When Au_{Ag} (next to 12 Ag) in PtAg4 in R-3m, No. 166 (1-in-28 replacement) is calculated with LDA (remark: doubtful: it includes the strain energy of another functional's geometry), the energy of substitution is -0.2 eV.